| Formula | Space group | Case | Functional | Result |
|---|---|---|---|---|
| V$_{2}$RuPt | Pmmm | SL with (m, n) = (4, 4) | r²SCAN | Ru–neighbour distance averaged over the 12 closest atoms 2.679 Å |
| RuWCo$_{2}$ | P2/m | SL with (m, n) = (4, 4) | PBEsol | Ru–neighbour distance averaged over the 12 closest atoms 2.574 Å; W–neighbour distance averaged over the 12 closest atoms 2.611 Å |